Computed values

With r2SCAN, we obtain for Gd1 In1 Zn1 (P6<sub>3</sub>/mmc, hexagonal) a bulk modulus of 68 GPa.
With r2SCAN+rVV10, we obtain for CdClF (R-3m) a bulk modulus of 32 GPa.
With r2SCAN, we obtain for C18 Ga17 Nb36 P1 (P-6m2, hexagonal) a bulk modulus of 190 GPa.
With r2SCAN+rVV10, we obtain for Ag2 La2 Sn3 (Cmcm, orthorhombic) a bulk modulus of 73 GPa.